{"formula": "Sr5Pt2Sn intermetallic", "sg": "Fmmm", "case": "platinum-site nickel (Ni_Pt), 1 in 8", "xc": "r2SCAN", "substitutional energy [eV]": 2.26}
{"formula": "Ca5Hg3 intermetallic", "sg": "Fmmm", "case": "mercury-site indium (In_Hg) (9-fold site), 1 in 12", "xc": "PET-OMat-S (machine-learned potential)", "substitutional energy [eV]": 0.27}